Simulation summary

Compound & Symmetry & System & Theory & Average nearest-neighbor distance [angstrom] & z$_{max}$ − z$_{min}$ of the slab's atomic positions [angstrom] & Shortest interatomic distance d$_{min}$ [angstrom] \\
\hline
ordered Ba$_{0.5}$Sr$_{0.5}$HfO$_{3}$ & I$\bar{4}$2m & (100)-oriented surface, 11.6 Å film & DFT (PBEsol) & 2.127 & 10.69 & 1.920 \\